First-principles data

hexagonal Cu6ZnAl in P-6m2 / HISS / calculated band gap 0.0 eV
monoclinic VSn2I6 in C2/m / r²SCAN / calculated band gap 1.6 eV
tetragonal FrRb3Te2 in P-4m2 / HSE03 / calculated band gap 2.1 eV
Sc3GaSe4Te2 in C2 / HSE12s / calculated band gap 0.7 eV
Sr2MnSeO6 in I4/m / optB88-vdW+U (remark: not the ground state) / calculated band gap 0.0 eV
tetragonal Sc4AuAg3 in P4/mmm / HSE / calculated band gap 0.0 eV
Sr2CaTe3 in P-3m1 / DFT-LDA / calculated band gap 1.4 eV
monoclinic MgInAlSe2S2 in C2 / HSE03 / calculated band gap 2.9 eV
tetragonal ZrRuPdGa in I-4m2 / r²SCAN / calculated band gap 0.0 eV
monoclinic Ca4LaB3O10 in Cm, under 5 GPa pressure / RS-DDH / calculated band gap 7.7 eV
B20 MnSi in P213, +2.25% biaxial strain in the (001) plane / PBEsol+DMFT / calculated band gap 0.0 eV [lab value: unstrained MnSi (P213): band gap = 0 eV (a metal, no gap)]
Mg8SeSTe6 in Pm, -1% uniaxial strain along [010] / PBEsol+D3 / calculated band gap 2.4 eV
CsPN2 in Fd-3m / HSE / calculated band gap 4.3 eV
rhombohedral BeHg2ZnTe4 in R3m, under biaxial strain of +2.4% in the (10-10) plane, other dimensions fixed / r²SCAN / calculated band gap 0.2 eV
trigonal ordered AlAs0.5Sb0.5 in P3m1 / M06-2X / calculated band gap 3.0 eV
cubic ZrRhAs in F-43m / r²SCAN / calculated band gap 1.5 eV